First-principles data

Calculations on the reaction Al(N(CH3)2)2(acac)* → Al(N(CH3)2)(acac)* + N(CH3)2* on Al/Cu-terminated η2-CuAl(001) (axes b < c < a) (acac: acetylacetonate) with rev-vdW-DF2 yield a breaking Al-N bond distance at the TS of 2.63 Å, a magnitude of the imaginary frequency at the transition state in the rigid-slab approximation of 61 cm⁻¹, a net Bader charge of the adsorbate at the transition state of -1.80 e and a ZPE correction to the forward barrier of -0.06 eV.
Calculations on the reaction Al(dmap)I2* → AlI2* + dmap* on Al/Cu-terminated θ-CuAl2(101) (dmap: 1-dimethylamino-2-propoxide) with rev-vdW-DF2 (remark: an earlier saddle may be higher) yield a breaking Al-N bond distance at the TS of 3.39 Å, a magnitude of the imaginary frequency at the transition state in the rigid-slab approximation of 50 cm⁻¹, a net Bader charge of the adsorbate at the transition state of -0.58 e and a ZPE correction to the forward barrier of -0.03 eV.
Calculations on Al(N(CH3)2)3* → Al(N(CH3)2)2* + N(CH3)2* on Al/Ni-terminated NiAl(110) with 3.0 CH2CHCH2 nm⁻² preadsorbed (simulation cell of 1.64 nm² in the surface plane) with rev-vdW-DF2 (remark: the layer rearranges into a higher form than its reference, and a lower one may exist) yield a breaking Al-N bond distance at the TS of 3.58 Å, a magnitude of the imaginary frequency at the transition state in the rigid-slab approximation of 43 cm⁻¹, a net Bader charge of the adsorbate at the transition state of -0.33 e and a ZPE correction to the forward barrier of -0.05 eV.